hydroxylated monoclinic HfO2(-111) with 2.3 terminal OH, 2.3 bridging OH and 2.3 H2O per nm², reaction O-H* + AlMe3 → O-AlMe2* + CH4 (first ligand exchange), 1.31 nm² supercell; HSE06-D3(BJ)//r2SCAN+rVV10 (remark: not checked against measurements; other bonds change too); E_ads before reaction (negative = bound) -1.69 eV
reaction Al(CH3CH(CH2)CH3)(MeCp)* → Al(CH3CH(CH2)CH3)* + (MeCp)* on Al/Sc-terminated Al3Sc(111); harmonic transition-state theory on RPBE//rev-vdW-DF2 (remark: no saddle, as the path falls straight to the products); base-10 logarithm of the forward reaction rate constant in s⁻¹ at 200 °C 9.6; base-10 logarithm of the forward reaction rate constant in s⁻¹ at 300 °C 10.0; base-10 logarithm of the forward reaction rate constant in s⁻¹ at 400 °C 10.3; log10 of the reverse rate constant in s⁻¹ at 300 °C, per site at unit coverages 2.5
In2O3 (amorphous), O atom (bonded to 4 In; 3.23 Å from the defect) at interstitial H (charge +1; as a hydroxyl; nearest metals In at 2.5 Å, In at 2.6 Å, In at 2.7 Å, In at 2.8 Å and In at 3.0 Å); DFT-r2SCAN (remark: such values missed their lab check; a learned potential made the glass); C_Q(¹⁷O) -3.21 MHz; quadrupolar asymmetry 0.66
amorphous 1:1:2 indium-gallium-zinc oxide, O atom (bonded to 2 Ga and 1 Zn; 3.95 Å from the defect) at an O vacancy holding one H (charge +1; as H on metal; the missing O was bonded to 1 In, 1 Ga and 2 Zn; nearest metals Ga at 1.8 Å, Zn at 2.2 Å, In at 2.5 Å, Zn at 2.9 Å and Ga at 3.2 Å); LAK on r2SCAN geometries (remark: such values missed their lab check; a learned potential made the glass); C_Q(¹⁷O) 3.62 MHz
zinc-blende AlAs [F-43m], Be on Al's site next to Te on As's site, charge 0, atom: Te with 1 Be at 2.54 Å and 3 Al at 2.67 Å, part of the defect; DFT-r2SCAN; net Bader charge on Te in the ground state -1.41 e
H-capped Ge(111) (H:Ge = 1:1 in the top layer) carrying 2.4 adsorbed O per nm², reaction O(g) → O(surface), 1.25 nm² supercell; r2SCAN+rVV10 (remark: this method missed its lab check on metals); ΔE_r averaged over coverage from 0 to this value -5.41 eV
*CH3OH → *CH3O + *H on CO*-precovered Ru(10-15), 8.9 CO* nm⁻², supercell area of 1.35 nm²; optB88-vdW//rev-vdW-DF2 (remark: not checked against measurements; the layer rearranges into a higher form than its reference, and a lower one may exist; the search may have missed a lower arrangement of the layer); energy change of the surface reaction, each species adsorbed on its own -0.38 eV
reaction AlH3(N(CH3)3)* → AlH2(N(CH3)3)* + H* on Al-terminated RuAl(100) precovered with 1.9 dmbd per nm², 1.61 nm² cell, dmbd: 2,3-dimethylbutadiene; harmonic transition-state theory on rev-vdW-DF2 (remark: this method missed its lab check on clean surfaces' barriers; may be too fast, as any rise to the separated fragments isn't counted); base-10 logarithm of the forward reaction rate constant in s⁻¹ at 200 °C 1.7; base-10 logarithm of the forward reaction rate constant in s⁻¹ at 300 °C 3.7; base-10 logarithm of the forward reaction rate constant in s⁻¹ at 400 °C 5.2; log10 of the probability of reaction per impinging gas molecule at 300 °C, provided the layer does not block it 0.0